Computed values

N occupying the oxygen site in amorphous 2:2:1 In-Ga-Zn oxide | HISS (remark: a learned potential made the glass; not checked against measurements, and a related check on crystals missed; a single hole may be bound too weakly) | site-to-site standard deviation of the +1/0 thermodynamic transition level: 0.45 eV | site-to-site standard deviation of the 0/-1 thermodynamic transition level: 0.37 eV | SD over sites of the (+1/0) CTL above the VBM: 0.43 eV | SD over sites of the (0/-1) CTL above the VBM: 0.41 eV